RbNiTc2O8 [C2/m] by r²SCAN+U => 3d-projected local density of states at the Fermi level per eV per nickel atom 0.32, 4d-projected local density of states at the Fermi level per eV per technetium atom 0.73, 2p-projected local density of states at the Fermi level per eV per oxygen atom 0.17
Rb3CaNp2S6 [C2/m] by r²SCAN+rVV10 => total spin mag. moment incl. SO coupling 6.73 μB per formula unit
PbCPH6Br3 [Pm] by HSE06 => theoretical band gap Eg 2.5 eV
Ag3CuI4 [I-42m] by HSE06 => theoretical band gap Eg 2.4 eV